MgZn2Te3 (space group I-4m2), (100) surface, 8.7 Å film | LDA | conduction band minimum below the vacuum level 3.78 eV
RbNaCdO2, slab model of the (001) surface, about 7 Å thick, orientation given in the ordered crystal's axes, with cesium in place of the outermost rubidium | LDA | conduction band minimum below the vacuum level 2.44 eV
ZrSHBr, neutral Zr vacancy in a sheet, 48-atom cell | r²SCAN (remark: doubtful) | conduction band minimum below the vacuum level 4.92 eV
ZrP2O6F2, neutral O monovacancy in a sheet, supercell of 33 atoms | HISS (remark: doubtful) | conduction band minimum below the vacuum level 3.08 eV
Ga3TeSeS, Al at the Ga position (next to 1 Ga, 1 S and 2 Te) in a sheet, 8.33% Al-doped | GGA-PBEsol (remark: doubtful) | conduction band minimum below the vacuum level 3.76 eV
ZnPSeS2 (space group C2/m), 2D form, 2-layer | r2SCAN+D4 | conduction band minimum below the vacuum level 3.79 eV
(110)-oriented GaInAs2 surface (space group Pmc21), film thickness 10.7 Å | sX-LDA | conduction band minimum below the vacuum level 4.24 eV
(11-20)-oriented CaZnOS surface (space group P63mc), film thickness 5.6 Å | LDA | conduction band minimum below the vacuum level 2.84 eV
GeRhTe3 (space group R-3), 2D form, 1 monolayer | r²SCAN | conduction band minimum below the vacuum level 4.27 eV
(010)-oriented Li2Ba2ThS5 surface (space group C2/m), film thickness 8.4 Å | HSE06 | conduction band minimum below the vacuum level 2.23 eV
(0001)-oriented NiGeO3 surface (space group R-3), film thickness 9.1 Å | GGA-PBEsol | conduction band minimum below the vacuum level 4.64 eV
WMoO6 (space group Pm), 2D form, 2-layer | HSEsol (remark: doubtful) | conduction band minimum below the vacuum level 6.83 eV
(010)-oriented Ga3NPSb surface (space group Cm), film thickness 7.5 Å | HISS | conduction band minimum below the vacuum level 3.39 eV
(100)-oriented Zn2Ge3O8 surface (space group C2/m), film thickness 9.6 Å | HISS | conduction band minimum below the vacuum level 2.49 eV
CsRb4I5 (space group Immm), (001) surface, 13.0 Å film | GGA-PBEsol | conduction band minimum below the vacuum level 1.74 eV
HgZnS2, slab model of the (110) surface, about 8 Å thick, orientation given in the ordered crystal's axes, with selenium in place of the outermost sulfur | N12-SX | conduction band minimum below the vacuum level 3.65 eV